{"formula": "Ga vacancy decorated with H near the Al2O3 on As-terminated In0.5Ga0.5As(001) interface", "case": "5.4 Å into the In0.5Ga0.5As from its upper (001) interface with Al2O3, arsenic-terminated (interface 1)", "xc": "HISS", "remark": "one site in one model; the defect moves or rebonds away from this site; includes a wider rearrangement of the stack; not checked against measurements", "H binding energy at fixed charge state q = +2 (free-atom reference, positive = bound) [eV]": 2.55, "H binding energy at fixed charge state q = +1 (free-atom reference, positive = bound) [eV]": 2.00, "H binding energy at fixed charge state q = 0 (free-atom reference, positive = bound) [eV]": 2.79, "energy cost of removing the bound H as a free atom with the Fermi energy at the valence band edge E_v of In0.5Ga0.5As [eV]": 2.25}
{"formula": "amorphous oxide of In and Ga in the atomic ratio 2:1", "case": "In atom (bonded to 5 O; 3.11 Å from the defect) at interstitial H (charge +1; as a hydroxyl; nearest metals In at 2.5 Å, In at 2.6 Å, In at 2.8 Å, Ga at 2.8 Å and In at 3.1 Å)", "xc": "LAK on r2SCAN geometries", "remark": "such values missed their lab check, which had only other elements; a learned potential made the glass", "¹¹⁵In quadrupolar coupling constant C_Q [MHz]": -321}
{"formula": "vitreous ZnSnO3", "case": "reaction Sn-O + H2O → Sn-OH + H-O of one molecule with one Sn-O bond, averaged over 2 representative bonds", "xc": "r2SCAN+rVV10", "remark": "this method missed its lab check on reaction energies; a learned potential made the glass; the search is unsure in glasses with a metal; many such bonds gave no path; at some sites the attacked bond doesn't fully break", "energy of reaction from the separated gas molecule and glass, negative when energetically favored [eV]": 0.85}
{"formula": "tantalum boride Ta3B4", "sg": "Immm", "case": "(111)-oriented single crystal, current in the (111) plane at 90° to [1-10], completely diffuse boundary scattering at the surfaces", "xc": "r2SCAN + a Boltzmann size-effect model", "remark": "not checked against measurements; its bulk resistivity comes from a calculation that missed its lab check", "line resistivity at 295 K (5 nm CD, aspect ratio 1) [micro-ohm cm]": 35.6, "line resistivity at 295 K (10 nm CD, aspect ratio 1) [micro-ohm cm]": 23.2, "line resistivity at 295 K (20 nm CD, aspect ratio 1) [micro-ohm cm]": 16.9}
{"formula": "intermetallic Al3Sc", "sg": "Pm-3m", "case": "Br trapped at a vacancy of Al, Br neighbouring 4 Sc and 8 Al, vacancy creation included, Br from HBr precursor giving off H2, Al removed to its elemental phase", "xc": "r2SCAN+rVV10 on rescaled r2SCAN geometries", "remark": "not checked against measurements", "heat of solution without zero-point correction [eV]": 2.44, "energy of dissolution (r2SCAN ZPVE included) [eV]": 2.42}
{"formula": "interstitial O near the a-Al2O3/a-SiO2 interface", "case": "5.5 Å into the amorphous SiO2 from interface 1, bonded to 2 Si at charge +1, bonded to 2 Si at charge -2, Fermi level at the VBM of amorphous Al2O3, against O2 molecules", "xc": "r2SCAN", "remark": "one site in one model; includes a wider rearrangement of the stack; the defect moves or rebonds away from this site; its depth differs with its charge; not checked against measurements", "formation energy of the defect with charge q = -1 [eV]": 1.78}
{"formula": "first-order saddle point on the gas-phase protolysis pathway from MoO(CH3O)2Cl2 + CH3OH to MoO(CH3O)3Cl + HCl", "case": "S = 0 pathway", "xc": "ωB97X-D3(BJ)", "unsigned imaginary frequency ν_i [cm⁻¹]": 423, "net charge of the first reactant fragment from Hirshfeld population analysis [e]": -0.01}
{"formula": "β-Si3N4(0001) (NH2: 6.0/nm², NH: 6.0/nm²)", "case": "reaction N-H* + N-Ga(NH2)2* → (N)2Ga(NH2)* + NH3 (condensation; following N-H* + GaMe3 → N-GaMe2* + CH4 and then N-GaMe2* + NH3 → N-GaMe(NH2)* + CH4 and then N-GaMe(NH2)* + NH3 → N-Ga(NH2)2* + CH4; the grafted Ga is bonded to one N and one NH2 of the surface), periodic cell with a 1.50 nm² cross section", "xc": "HSE06-D3(BJ)//r2SCAN+rVV10", "remark": "not checked against measurements", "energy of the separated products relative to the initial state [eV]": 0.98, "energy of reaction to the separated products at the best site found [eV]": 0.43, "ΔE_r to the adsorbed state, before desorption [eV]": 0.12, "gaseous product desorption energy [eV]": 0.86}
{"formula": "bare GaAs(110) surface", "case": "recoil ejection of Ga from the surface, cell 1.35 nm², 0 K, Ga lying 0.66 Å below the highest atom (3 Ga-As bonds to the surface) recoiling with 6.752 eV at 25° from the outward normal, azimuth random and open, single trajectory", "xc": "r2SCAN molecular dynamics", "increase in potential energy at t = 128.36 fs [eV]": 4.77, "increase in potential energy at t = 154.63 fs [eV]": 5.18, "increase in potential energy at t = 188.46 fs [eV]": 5.28}
{"formula": "reaction Pt(acac)2(g) + 16 N2O(g) → Pt(s) + 10 CO2(g) + 7 H2(g) + 16 N2(g)", "case": "acac: acetylacetonate", "xc": "ωB97M(2) with measured sublimation enthalpies", "remark": "the same calculation in ωB97M-V missed its lab check", "ΔH(298 K) of reaction [eV]": -47.87}
{"formula": "Y-substituted polar orthorhombic HfO2 with Y on 12.5% of cation sites and 3.12% of the O sites vacant to compensate it", "case": "(001) film with ε_xx = ε_yy = 0% in the film plane, one Hf28Y4O62 SQS supercell, all polar units switched together via the tetragonal phase", "xc": "PBEsol", "remark": "the same calculation in r2SCAN+rVV10 missed its lab check; the tetragonal structure is distorted; real films switch at far lower fields", "E_c (intrinsic, max. path slope, forward) [MV/cm]": 10.1, "intrinsic switching field from the maximum slope of the energy path, backward [MV/cm]": 8.7}
{"formula": "ordered Hf0.5Zr0.5O2", "sg": "Pc", "case": "C-Ta pair (C_O–Ta_Hf), polar orthorhombic phase, Hf and Zr in alternate (001) planes, charge +3, at a 3-fold site of O, C1 symmetry, local vibrational mode: the only one", "xc": "HSE06 at r2SCAN's lattice", "remark": "its lab check passed, but had no case like this", "vibrational frequency in the harmonic approximation [cm⁻¹]": 999}
{"formula": "vitreous Zn2SiO4", "case": "reaction Zn-O + H2 → Zn-H + H-O of one molecule with one Zn-O bond, one site picked for a low TS, d(Zn–O) = 3.36 Å, CN(attacked Zn) = 3 O, CN(leaving O) = 1 Si + 2 Zn, angles to the bond at O = 65°, 113°, 139°", "xc": "transition-state theory on r2SCAN+rVV10", "remark": "not checked against measurements; a learned potential made the glass; other bonds change too; reducing the cations instead may be far more favourable; the attacked bond doesn't fully break; a higher saddle may lie on the way; no tunnelling or back reaction", "log10 prefactor (s⁻¹, incl. ZPE term, 25 °C)": 12.4, "log10 prefactor (s⁻¹, incl. ZPE term, 400 °C)": 12.0, "log10 prefactor (s⁻¹, incl. ZPE term, 900 °C)": 11.8}
{"formula": "reaction Co(CH2CHCH2)(CO)3* + O* → Co(CH2CHCH2)(CO)2* + CO2* on the Co(0001) surface", "xc": "r2SCAN+rVV10//rev-vdW-DF2", "remark": "the same calculation in rev-vdW-DF2 missed its lab check; a ligand is bound by another atom than usual; its magnetic state may differ from rev-vdW-DF2's; the saddle is only one stage's, and another may be higher; DFT didn't follow the whole path", "barrier height from the separately adsorbed reactants [eV]": 1.14}
{"formula": "unpassivated silicon (100) in the p(2×2) tilted-dimer structure", "case": "I atom (bonded to Ti) of intact adsorbed TiI4, adsorbed at an areal density of 0.85/nm²", "xc": "PBEsol ΔSCF on r2SCAN+rVV10 geometries", "remark": "not checked against measurements; at best metastable, as a reacted form is lower; a charge-transfer final state, so the main line may lie higher", "core-level I 3d5/2 binding-energy shift (relative to I bonded to Ti in gaseous titanium tetraiodide) [eV]": -1.94}
{"formula": "niobium nitride Nb4N3", "sg": "I4/mmm", "case": "Zr replacing Nb (Zr_Nb), lowest-energy inequivalent site", "xc": "r2SCAN", "Zr Bader charge [e]": 1.86, "Zr site moment, m(Zr) [Bohr magnetons]": 0, "relaxation volume [Å3]": 2.9, "minimum Zr-N distance [Å]": 2.22}
{"formula": "hydroxylated monoclinic HfO2(001), with 7.6 bridging OH per nm², then modified (OH replaced by Br: 5.7 per nm²)", "case": "recoil ejection of HfBr from the surface, kick along the outward normal to the group HfBr as a whole with ligands that it shared with its neighbours, which has 4 Hf-O, 1 Hf-Br and 1 Br-Hf bonds to the surface and whose Hf lies 2.67 Å below the highest atom, 1.06 nm² cell at 0 K", "xc": "r2SCAN molecular dynamics", "remark": "not checked against measurements; it's so stretched that it may come apart", "estimated asymptotic outward kinetic energy of HfBr2O for an initial recoil energy of 26.53 eV [eV]": 9.78}
{"formula": "gallium nitride GaN", "sg": "F-43m", "case": "stretched along [110], otherwise unconstrained", "xc": "RPBE", "Cauchy stress at 30% tensile strain [GPa]": 28.9, "Cauchy stress at 32.5% tensile strain [GPa]": 28.5}
{"formula": "HCO adsorbed on Mo(110) precovered with 1.1 PhMe per nm²", "case": "simulation cell of 1.75 nm² in the surface plane", "xc": "rev-vdW-DF2", "shortest C–Mo bond length between adsorbate and surface [Å]": 2.13, "shortest O–Mo bond length between adsorbate and surface [Å]": 2.08, "r(C–H) within the adsorbate [Å]": 1.10, "r(C–O) within the adsorbate [Å]": 1.44}
{"formula": "the gas-phase dissociative ionization e⁻ + Cr(CO)5(PF3) → Cr(CO)4(PF3)⁺ + CO + 2 e⁻", "xc": "PBE0-D3(BJ)//ωB97X-D3(BJ)", "remark": "not checked against measurements; the double hybrid and the other functionals disagree; a ground state's spin is unsure", "reaction threshold energy from thermochemistry at 0 K [eV]": 9.93}
{"formula": "Ga-Gd codoped zincblende AlN with 12.5% and 12.5% of the cations replaced, respectively", "case": "relaxed lattice parameters and positions (zero stress), one Al36Ga6Gd6N48 SQS, no configurational averaging", "xc": "r2SCAN+rVV10", "remark": "not checked against measurements", "relative energy with respect to the wurtzite phase [meV per formula unit]": 41.1}
{"formula": "intermetallic Ru2Al3", "sg": "I4/mmm", "case": "Mg replacing Al (Mg_Al), lowest-energy inequivalent site", "xc": "optB86b-vdW on r2SCAN geometries", "remark": "not checked against measurements", "defect formation energy of dissolved Mg, chemical potentials fixed by bulk Mg and bulk Al [eV]": 1.30}
{"formula": "monoclinic ZrO2", "sg": "P21/c", "case": "Ba on Zr's site, net spin 1 μB at charge -1 and 0 μB at charge -2", "xc": "r2SCAN", "remark": "one charge is never the lowest (negative U); the host also self-traps holes; such energies were too low in their lab check", "vertical valence-band-to-defect transition energy, initial charge -1 [eV]": 2.22}
{"formula": "SiHCl3 adsorbed on Cl-precovered (8.9 nm⁻²) Si-terminated Mo3Si(110)", "case": "simulation cell of 1.35 nm² in the surface plane", "xc": "RPBE//rev-vdW-DF2", "remark": "the same calculation in rev-vdW-DF2 missed its lab check on clean surfaces", "adsorption energy E_ads (negative = bound) [eV]": 0.11}
{"formula": "amorphous oxide of Ga and Zn in the atomic ratio 1:1", "case": "Ga atom (bonded to 4 O; 3.35 Å from the defect) at an O vacancy (charge +2; the missing O was bonded to 1 Ga and 3 Zn; nearest metals Ga at 2.2 Å, Zn at 2.7 Å, Zn at 2.8 Å, Zn at 2.8 Å and Zn at 3.1 Å)", "xc": "LAK on r2SCAN geometries", "remark": "such values missed their lab check; a learned potential made the glass; includes a lasting rearrangement of the glass", "C_Q (e²qQ/h) of ⁷¹Ga [MHz]": 9.8}
{"formula": "alpha-Al2O3", "sg": "R-3c", "case": "C on O's site, neutral, 2 unpaired electrons, 1e20 defects/cm³, 300 K, relaxation-time approximation", "xc": "r2SCAN + T-matrix and Boltzmann transport", "remark": "this method missed its lab check; leaves out scattering by the defect's spin or reorientation", "phonon frequency at 50% cumulative lattice thermal conductivity [THz]": 4.7, "phonon mean free path ℓ at which the normalised accumulated κ is 50% [nm]": 55}
{"formula": "B-Nb2O5", "sg": "C2/c", "case": "N at an interstitial site (N_i)", "xc": "DD-RSH-CAM", "remark": "the guest may have taken a host atom's site; this charge state isn't settled", "d_min(N–O), q = +5 [Å]": 1.18}
{"formula": "an O vacancy near the interface of orthorhombic HfO2(100) on amorphous SiO2", "case": "1.9 Å into the amorphous SiO2 from interface 1, total charge 0, reaction: Si-Si + H2 → Si-H + H-Si", "xc": "r2SCAN+rVV10", "remark": "one path at one site in one model; may include a change elsewhere in the stack; the products have a lower arrangement; not checked against measurements", "reverse energy barrier [eV]": 1.95, "reaction energy ΔE_r (E_FS − E_IS) [eV]": 0.44}
{"formula": "zinc oxide ZnO", "sg": "P6_3mc", "case": "wurtzite phase, under uniaxial tensile stress in the [10-11] direction", "xc": "r2SCAN", "lateral strain normal to both the tensile axis and [-12-10] at 15% elongation [%]": -7.5, "lateral strain normal to both the tensile axis and [-12-10] at 17.5% elongation [%]": -9.2, "lateral strain normal to both the tensile axis and [-12-10] at 18.8% elongation [%]": -10.4, "lateral strain normal to both the tensile axis and [-12-10] at 20% elongation [%]": -11.7, "lateral strain normal to both the tensile axis and [-12-10] at 20.6% elongation [%]": -12.7}
{"formula": "Si-Br bond cleavage in Si(SiH3)3-Br (cluster model of halogen-etched Si) by aqueous OH⁻", "case": "reactants plus 2 explicit H2O, etchant conc. 1 M, direct non-adduct route", "xc": "ωB97M-V/SMD//B3LYP-D4", "remark": "this method missed its lab check", "electronic energy ΔE of the prereaction complex referenced to the free reactants [kJ mol⁻¹]": -25.3, "electronic energy of the product complex relative to the isolated reactants [kJ mol⁻¹]": -160.4}
{"formula": "bare β-Ga2O3(010)", "case": "ordered monolayer of the alcohol C12H26O (R-OH → RO* + H*, R = dodecyl, H* on a surface anion), 4.37 molecules per nm², 3 per cell", "xc": "r2SCAN+rVV10 on rev-vdW-DF2 geometries", "remark": "this kind of calculation missed its lab check; such changes were mostly too negative", "ΔΦ (vacuum level shift, no band bending) [eV]": -1.79}
{"formula": "amorphous oxide with a metal composition of In:Ga:Zn = 4:2:3", "case": "H atom (neighbours Ga at 1.56 Å (which has 2 O); nearest O at 2.44 and 2.53 Å) at an O vacancy holding two H (charge 0; as two H on metals; the missing O was bonded to 1 In, 1 Ga and 2 Zn; nearest metals Ga at 1.6 Å, Zn at 1.9 Å, In at 2.5 Å, Zn at 2.7 Å and Zn at 3.4 Å)", "xc": "r2SCAN", "remark": "such values missed their lab check, which had only other elements; a learned potential made the glass", "²H quadrupolar coupling constant (C_Q) [MHz]": 0.078, "quadrupolar asymmetry parameter η_Q": 0.09}